wurtzite-structure AlN containing 12.5 at.% boron and 12.5 at.% gadolinium relative to total cations, stress-free, one quasi-random Al36B6Gd6N48 cell by r²SCAN+rVV10 (remark: this method missed its lab check) -> kt^2 7.9 %